## chlorine-passivated Si(100)-2×1 surface with a single Cl on every dimer atom, surface Si atom (bonded to 3 Si, and to F of the adsorbate; 2.0 Å below the adsorbate-free surface's top heavy atom) beside reacted HfF4 (turned into ClF4Hf (with Cl from the slab, on Si)), coverage 0.85 per nm²
r2SCAN+rVV10 results
remark: other products may be lower
Si-Si bond length (min): 2.34 Å
maximum Si–Si bond length: 2.40 Å
r(Si_surf–F_ads): 1.65 Å